Computed values

We ran optB88-vdW on FeNiB [Fmmm, no. 69] (-1% biaxial strain in the (010) plane) and found that its calculated bandgap is 0.00 eV.

When CuCrHfSe₄ [P2/m, no. 10] (+2% uniaxial strain along [001]) is calculated with GGA-PBE, the calculated bandgap is 0.00 eV.